compound; space group; method; theoretical smallest direct band-gap energy E_g,dir [eV]
AlPO4·6H2O; P63mc; HSE; 7.16